CaNi2AgZn2 [P-3m1] / r²SCAN+rVV10 / formation energy: -0.08 eV per atom
calcium stannate [Cmcm], uniaxial [100] strain of +2% / DFT (r2SCAN) / lattice constant a: 3.186 Å / lattice constant b: 10.30 Å / lattice constant c: 7.523 Å / density: 5.562 g/cm³ / mean distance to the nearest neighbour: 2.131 Å / shortest distance from Sn to its first shell of neighbours: 2.047 Å; vs experimental value: unstrained CaSnO3 (perovskite type, Pnma): density = 5.572 g/cm³ (X-ray cell volume)
Hg3ZnTe4 [Pm], uniaxial [100] strain of -1.2% / DFT (PBEsol) / volume: 32.6 Å³ per atom
La3YO [Pm-3m], P = 2 GPa / DFT-LDA / density of states within about 0.2 eV of the Fermi level: 0.748 states/eV per atom
B2 ScAl [Pm-3m] / PBEsol+SOC / density of states within about 0.4 eV of the Fermi level: 0.528 states/eV per atom
MoWFe8 [Cmmm] / LDA (VWN) / density of states within about 0.4 eV of the Fermi level: 0.873 states/eV per atom / spin polarisation near the Fermi level: 12.61 % / largest spin moment on one atom: 2.476 μB
yttrium fluorosulfide [Pnma], ε_biax = -3% in the (001) plane / DFT (r2SCAN) / calculated band gap: 3.35 eV
Co4Si [I4/m], uniaxial [001] strain of -0.5% / MACE-MPA-0 (machine-learned potential) / energy relative to the unstrained cell: 0.133 meV/atom / uniaxial stress, positive in tension: -0.796 GPa
Zn5S4Te [R3m] / SevenNet-0+D3(BJ) (machine-learned potential) / lowest optical phonon at the zone centre (negative if imaginary): 29.29 cm⁻¹
RbNa2P [Pmmn] / AM05 / lowest optical phonon at the zone centre (negative if imaginary): 50.06 cm⁻¹
beta-Ga2O3 [C2/m], -1.5% biaxial strain in the (001) plane / DFT (r2SCAN) (remark: without LO-TO splitting) / highest zone-center phonon: 769 cm⁻¹; vs experimental value: unstrained Ga2O3 (β, C2/m): highest zone-centre phonon = 766.7 cm⁻¹ (298 K, Ag(10), highest Raman-active mode)
Sc2ZrIn [P4/mmm], +2% biaxial strain in the (001) plane, other dimensions held / DFT (r2SCAN) (remark: without LO-TO splitting) / highest zone-center phonon: 201 cm⁻¹
potassium lanthanum sulfide [P63/mmc] / hybrid DFT (HSE06) (remark: doubtful: it includes the strain energy of another functional's geometry) / formation energy: -2.08 eV per atom
LaRu2Ge2 [I4/mmm] / r²SCAN+SOC / volume: 18.8 Å³ per atom
BaBeAsH [P3m1] / DFT (r2SCAN) / static dielectric constant: 14.0
CaCu4P2 [R-3m], ε_biax = +1% in the (0001) plane / DFT (r2SCAN) / density of states within about 0.2 eV of the Fermi level: 0.169 states/eV per atom / energy relative to the unstrained cell: 2.205 meV/atom / mean in-plane stress, positive in tension: 2.383 GPa